Simulation summary

[LDA (VWN)] Ir1 Ru1 in P3̄m1, No. 164: density of electronic states g(E) within roughly 0.2 eV on either side of the Fermi level = 0.847 states/eV per atom
[DFT-PBEsol] W2Mo2Te5Se3, sheet: mean NN distance = 2.599 Å, thickness excluding van der Waals radii = 3.753 Å, lattice parameter a = 6.804 Å, length of lattice vector b = 6.807 Å, average distance d_avg from Te to the 3 nearest atoms = 2.708 Å, average distance d_avg from Se to the 3 nearest atoms = 2.527 Å
[DFT-PBE] Ir3 Rh1 in I4/mmm, No. 139, (100) slab, 3.8 Å thin film: density of electronic states g(E) within roughly 0.2 eV on either side of the Fermi level = 2.005 states/eV per atom
[r2SCAN+D3(BJ)] zinc blende aluminium arsenide in F4̄3m, No. 216, (110) slab, 14.1 Å thin film: conduction band minimum below the vacuum level = 4.4 eV [experimental value: AlAs (F-43m): electron affinity 3.5 eV (300 K)]
[rSCAN] Se2 Sn3 Te1 in Immm, No. 71, neutral Sn monovacancy (site 2 of 2), supercell size: 30 atoms, reference: pure elements (remark: doubtful: it includes the strain energy of another functional's geometry): formation energy E_f = 0.1 eV
[HSE06@PBE] As1 Li1 Se2 in C2/m, No. 12, (110) slab, 5.4 Å thin film: IP = 5.3 eV
[MACE-MPA-0+D3(BJ) (machine-learned potential)] pyrite-type platinum diarsenide, Ir dopant on a Pt site, 1 out of 8: substitutional energy = 0.5 eV
[GFN1-xTB (tight binding)] Be4 Se3 Te1 in P4̄3m, No. 215: atomic volume = 18 Å³ per atom